DFT results

- 4H-SiC, H in an interstitial position (H_i), total spin moment of 0 μB in the +1 charge state and 1 μB in the 0 charge state: HSE06 + one-dimensional multiphonon theory (remark: one charge is never the lowest (negative U); one vibration describes it poorly; such values missed their lab check badly, and real capture can be far faster) hole-capture cross section of the 0 charge state at 300 K, direct multiphonon process 1.3e-16 cm², hole-capture cross section of the 0 charge state at 150 K, direct multiphonon process 1.7e-16 cm², hole-capture cross section of the 0 charge state at 450 K, direct multiphonon process 1.1e-16 cm², C_p (300 K, direct multiphonon capture, defect charge q = 0 before capture) 1.1e-09 cm³/s, E_a(σ_p) near 300 K, q = 0 before capture -0.01 eV
- an O vacancy with added F near the interface of amorphous HfO2 on amorphous In3GaZn2O8, 0.5 Å into the amorphous In3GaZn2O8 from interface 2: HISS (remark: one site in one model; not checked against measurements) E_b(F) at constant q = +1 (vs. free F atom, E_b > 0 means bound) 6.28 eV